Computed values

[r2SCAN+rVV10] clean Cu(111) surface, reaction Co(CO)3(NO) → Co(CO)2(NO)* + CO*, cell footprint 0.88 nm²: dTS(Co–C) of the bond cleaved in the reaction = 2.17 angstrom, lower limit of the transition-state imaginary frequency = 121 1/cm
[r2SCAN+rVV10] Mo(110) clean surface, reaction Co(C5H5)(CO)* → Co(C5H5)* + CO* (further dissociation; following CoCp(CO)2 → Co(C5H5)(CO)* + CO*; the grafted Co is bonded to three Mo of the surface), cell cross-section 1.12 nm² parallel to the surface: d(Co–C) at the TS (bond cleaved) = 2.62 angstrom, lower limit of the transition-state imaginary frequency = 117 1/cm
[r2SCAN+rVV10] Rh(111) clean surface, reaction Co(C5H5)(CO)* → Co(C5H5)* + CO* (further dissociation; following CoCp(CO)2 → Co(C5H5)(CO)* + CO*; the grafted Co is bonded to three Rh of the surface), cell cross-section 0.99 nm² parallel to the surface (remark: r2SCAN+rVV10's magnetism here may be an artefact): d(Co–C) at the TS (bond cleaved) = 2.48 angstrom, lower limit of the transition-state imaginary frequency = 88 1/cm